With r2SCAN meta-GGA, we obtain for ordered Zn<sub>0.5</sub>Hg<sub>0.5</sub>Te (space group P3m1) (under biaxial strain of +3% in the (11-20) plane, other dimensions fixed) (remark: without LO-TO splitting) a highest zone-center phonon frequency of 164 cm⁻¹.
With HISS, we obtain for TiMg (space group P4/nmm) (remark: without LO-TO splitting) a highest zone-center phonon frequency of 311 cm⁻¹.
With r2SCAN meta-GGA, we obtain for MgRb<sub>2</sub>SiTe<sub>4</sub> (space group I-42m) (remark: without LO-TO splitting) a highest zone-center phonon frequency of 351 cm⁻¹.
With DFT (PBEsol), we obtain for GaIr<sub>2</sub>Sc (space group Fm-3m) (+2% (110) biaxial strain) (remark: without LO-TO splitting) a highest zone-center phonon frequency of 287 cm⁻¹.